DFT results

Crystal; System; Method; Remark; Quadrupole coupling C_Q of ¹⁷O [MHz]
amorphous Ga-Zn oxide (Ga:Zn = 5:1); O atom (bonded to 3 Ga at 1.87 to 1.91 Å), defect-free, quenched sample 3; r²SCAN with semicore states; "such values missed their lab check; a learned potential made the glass; the sign means little, as η is near 1"; 3.73